Computed values

With HSE06-D3(BJ)//r2SCAN+rVV10, we obtain for a neutral Al atom on Si's site in clean 2×1 Si(001) with all top-layer sites occupied by arsenic (2.36 nm² supercell) (remark: r2SCAN+rVV10 missed its lab check; its electronic state is in doubt) a second-layer (first subsurface layer) segregation energy, referenced to the ninth layer, negative if favourable of -0.86 eV, a third-layer segregation energy between the dimer rows, referenced to the ninth layer, negative if favourable of -0.35 eV, an energy of the atom in the fourth layer between the dimer rows relative to the ninth layer of -0.17 eV, an energy change on moving the atom from the ninth to the fourth layer, beneath a dimer row of 0.16 eV and a sixth-layer segregation energy, referenced to the ninth layer, negative if favourable of -0.03 eV.
Calculations on a neutral Pb atom on Si's site in clean 2×1 Si(001) with all top-layer sites occupied by antimony (2.36 nm² supercell) with r2SCAN+rVV10 (remark: this method missed its lab check) yield a second-layer (first subsurface layer) segregation energy, referenced to the ninth layer, negative if favourable of -0.49 eV, a third-layer segregation energy between the dimer rows, referenced to the ninth layer, negative if favourable of -0.37 eV, an energy of the atom in the fourth layer between the dimer rows relative to the ninth layer of -0.27 eV, an energy change on moving the atom from the ninth to the fourth layer, beneath a dimer row of 0.15 eV and a sixth-layer segregation energy, referenced to the ninth layer, negative if favourable of -0.02 eV.
With rev-vdW-DF2//r2SCAN+rVV10, we obtain for a neutral Sb atom on Si's site in clean Si(001)-2x1 with its in-plane lattice constant changed by −1.5% (2.29 nm² supercell) (remark: r2SCAN+rVV10 missed its lab check; may include the trapping of the dopant's carrier; the reference's carrier lies at the surface, so it depends on that one's depth) a second-layer (first subsurface layer) segregation energy, referenced to the ninth layer, negative if favourable of -0.50 eV.
Calculations on a neutral S atom on Ge's site in hydrogen-covered germanium (001) 2×1 surface (1.28 nm² supercell) with HSE06-D3(BJ)//r2SCAN+rVV10 (remark: r2SCAN+rVV10 missed its lab check) yield a second-layer (first subsurface layer) segregation energy, referenced to the ninth layer, negative if favourable of -0.66 eV, an energy of the atom in the fourth layer between the dimer rows relative to the ninth layer of -0.28 eV, an energy change on moving the atom from the ninth to the fourth layer, beneath a dimer row of 0.01 eV and a sixth-layer segregation energy, referenced to the ninth layer, negative if favourable of 0.00 eV.